SiGe5P6, sheet
functional: DFT-PBE
ΔE$_{mix}$ vs. isostructural 2D GeP and 2D SiP: 2.030 meV/atom

Si5GeP6, sheet
functional: PBEsol+D3
ΔE$_{mix}$ vs. isostructural 2D GeP and 2D SiP: 3.665 meV/atom